{"compound": "AuGa2", "space_group": "Fm-3m", "method": "PBEsol + Boltzmann transport", "remark": "the same calculation in r2SCAN missed its lab check", "electron-phonon resistivity ρe-ph at T = 295 K [μΩ·cm]": 9.50, "electron-phonon resistivity ρe-ph at T = 373 K [μΩ·cm]": 12.1, "electron-phonon resistivity ρe-ph at T = 673 K [μΩ·cm]": 22.0}